Simulation summary

Compound	Space group	Case	Method	Remark	Result
grain-boundary diffusion of W in the Σ9 (221)[1-10] symmetric tilt boundary of bcc Mo	-	-	RPBE	the same calculation in r2SCAN missed its lab check	activation energy including any defect formation (along [1-10]) 1.57 eV; activation energy including any defect formation (along [11-4]) 2.64 eV; activation energy in the easiest direction minus the bulk's -2.64 eV; activation energy in the easiest direction minus the bulk's, plus the segregation energy -2.64 eV
unpassivated TiN(100) surface	-	reaction W(CO)6 → W(CO)5* + CO* (dissociative adsorption), cell cross-section 1.16 nm² parallel to the surface	r2SCAN+rVV10	not checked against measurements; its electronic state is in doubt	adsorption energy before reaction (negative if bound) -1.70 eV; reaction energy (from the separated reactants to the product) -2.57 eV
Ru(CO)5/Ru(0001)	-	-	detailed balance with unit sticking on optB88-vdW//rev-vdW-DF2	the same calculation in rev-vdW-DF2 missed its lab check on binding energies; a ligand is bound by another atom than usual; some starts fell apart, so it may be short-lived	log10 of the desorption rate constant in s⁻¹ (200 °C) -26.4; log10 of the desorption rate constant in s⁻¹ (300 °C) -18.4; log10 of the desorption rate constant in s⁻¹ (400 °C) -12.8
β-Si3N4(0001) terminated with 6.0 NH2 and 6.0 NH groups per nm²	-	reaction N-H* + HfI4 → N-HfI3* + HI (first ligand exchange), cell cross-section 1.50 nm² parallel to the surface	RPBE//r2SCAN+rVV10	r2SCAN+rVV10 missed its lab check on barriers; a lower path may exist; the path ends above the lowest product, and the step's own rise may be far lower	overall barrier (largest rise from any state to a later one, desorption included) 1.04 eV
hydroxyl-terminated monoclinic HfO2(-111) with 2.3 terminal and 2.3 bridged OH per nm²	-	band of the antisymmetric C-H stretch of CH2 bonded to two C (mixed with the antisymmetric C-H stretch of CH2 bonded to C and Si; one mode per cell) at the reacting site after the step O-H* + Si(nPr)Cl3 → O-Si(nPr)Cl2* + HCl, cell covering 1.3 square nanometres	r2SCAN+rVV10	not checked against measurements; the product may have lower forms	infrared intensity (per cell, field normal to the surface) 0.6 km/mol
Ni-Al compound Ni2Al3	P-3m1	off-center substitutional O at the Ni site	RPBE	not checked against measurements; a lower pair with a displaced host atom isn't counted	formation energy relative to that of O's most stable site (extreme Ni-rich limit, where a native defect costs no energy) 0.22 eV
wet-etch step in which aqueous F⁻ together with NH4⁺ breaks the Ge-Si bond of GeH(OH)2-SiH3 (cluster model for SiGe)	-	reactants plus 3 explicit H2O, preformed etchant complex conc. 1 M, associative mechanism	r2SCAN-D4/SMD//B3LYP-D4	this method missed its lab check	Gibbs energy of the reactant complex relative to the separated reactants (25 °C) 9.5 kJ/mol; Gibbs energy of the first transition state relative to the separated reactants (Ge-F forms, 25 °C) 38.3 kJ/mol; Gibbs energy of the first intermediate relative to the separated reactants (adduct, 25 °C) 25.1 kJ/mol; Gibbs energy of the second transition state relative to the separated reactants (Ge-Si breaks, 25 °C) 133.2 kJ/mol; Gibbs energy of the second intermediate relative to the separated reactants (with the bond broken and a new group on the center, 25 °C) 116.0 kJ/mol; Gibbs energy of the third transition state relative to the separated reactants (H transfer, 25 °C) 113.9 kJ/mol
GeTe (germanium monotelluride)	R3m	polar rhombohedral structure, in uniaxial strain normal to (10-10), lateral lattice held	DFT-r2SCAN	-	lowest phonon frequency (over a small supercell's wavevectors without the translations, negative if imaginary, at 3% tensile strain) 1.28 THz